First-principles data

DFT-r2SCAN run on Tl₃Pd₅(110) surface in Pbcm finished: surface formation energy = 0.88 J/m^2
DFT-r2SCAN run on V3Ge5As in C2, (20-1) surface finished: surface formation energy = 0.92 J/m^2
DFT-r2SCAN run on Zr₅Ca₂N₈(201̄) surface in C2/m finished: surface formation energy = 0.93 J/m^2
DFT (LDA) run on Sn₂Pd₂TiSc(201) surface in P4̄m2 finished: surface formation energy = 1.69 J/m^2
DFT-r2SCAN run on La₂BaO₄(130) surface in Cmcm finished: surface formation energy = 0.64 J/m^2
DFT-r2SCAN run on CrB-type NbB in Cmcm, (001) surface finished: surface formation energy = 3.32 J/m^2
DFT-r2SCAN run on Ir₈Ta(211) surface in I4/mmm finished: surface formation energy = 2.93 J/m^2
DFT-r2SCAN run on Nb₇Cu₃O₁₉(101̄2) surface in P6₃/m (remark: perhaps lowered by a distortion) finished: surface formation energy = 1.06 J/m^2
r2SCAN+rVV10 run on LiPtIn2 in Fm-3m, (111) surface finished: surface formation energy = 0.98 J/m^2
r2SCAN+rVV10 run on AlPoI(010) surface in Pmn2₁ finished: surface formation energy = 0.11 J/m^2
r2SCAN+rVV10 run on CuLa₂N₃(114) surface in Immm, another cut of the same face finished: surface formation energy = 1.21 J/m^2
r2SCAN+rVV10 run on Sc₅Se₆S₂(011̄5) surface in R3̄m (remark: perhaps lowered by a distortion) finished: surface formation energy = 0.45 J/m^2
DFT-r2SCAN run on ordered Mg₀.₅Hg₀.₅S(110) surface in I4̄2d finished: surface formation energy = 0.45 J/m^2
DFT-r2SCAN run on InCd₂AgSe₄(102) surface in I4̄2m finished: surface formation energy = 0.38 J/m^2
DFT-r2SCAN run on Ti₃Mg₂O₈(101̄2) surface in P6₃mc finished: surface formation energy = 1.21 J/m^2
DFT-r2SCAN run on hexagonal-diamond Ge in P63/mmc, (10-10) surface finished: surface formation energy = 0.96 J/m^2; vs lab value: Ge (Fd-3m): surface energy = 1.06 J/m² ({111} implied)
DFT-r2SCAN run on Pd₃Ni(103) surface in P4/nmm finished: surface formation energy = 1.68 J/m^2
DFT-r2SCAN run on MgHf2O5 in Cmcm, (023) surface finished: surface formation energy = 1.18 J/m^2
r2SCAN+U run on Lu2Sn2O7 in Fd-3m, (110) surface finished: surface formation energy = 1.41 J/m^2
DFT-r2SCAN run on Cd₂Mg₂Ba₄SbAs₃F₄(010) surface in Cmm2 finished: surface formation energy = 0.73 J/m^2
r2SCAN+rVV10 run on TlPtSb(310) surface in F4̄3m finished: surface formation energy = 0.59 J/m^2
DFT-r2SCAN run on Ir₇Ta(0001) surface in P6̄m2 finished: surface formation energy = 2.46 J/m^2
DFT-r2SCAN run on Li2SrCaMgSiN4 in P21/m, (12-1) surface finished: surface formation energy = 0.82 J/m^2
DFT-r2SCAN run on WTi₄C₄N(312̄) surface in C2/m finished: surface formation energy = 1.59 J/m^2